Q: What does r²SCAN+rVV10 give for the band of the bend of OH bonded to Si (mixed with the Si-O stretch of OH bonded to Si; one mode per cell) at the reacting site before the step O-MoCl4* + N2H4 → O-MoCl3(NHNH2)* + HCl (earlier: MoCl5 binds at O-H and loses Cl as HCl) on low-cristobalite SiO2(101) (single-silanol coverage: 4.9 nm⁻²) (1.6 nm² cell) (remark: not checked against measurements)?
A: The IR band intensity per simulation cell (electric field along the surface normal) is 5.4 km/mol.

Task: estimate the rev-vdW-DF2 result for the band of the bend of CH bonded to three Si (2 modes per cell) at the reacting site before the step Cl* + H* → HCl(g) (at neighbouring atoms of two dimers in one row (Si-Cl and C-H)) on otherwise adsorbate-free Si(001)(2×1) (2.4 nm² cell) (remark: not checked against measurements).
Answer: IR band intensity per simulation cell (electric field along the surface normal) 0.3 km/mol

Q: What does rev-vdW-DF2 give for the band of the antisymmetric C-H stretch of CH3 bonded to Si (6 modes per cell) at the reacting site after the step O-H* + SiMe3(NMe2) → O-SiMe3* + HNMe2 on β-Si3N4(0001) with OH and NH coverages of 6.0 and 6.0 nm⁻² (1.5 nm² cell) (remark: not checked against measurements; the product may have lower forms)?
A: The IR band intensity per simulation cell (electric field along the surface normal) is 13 km/mol.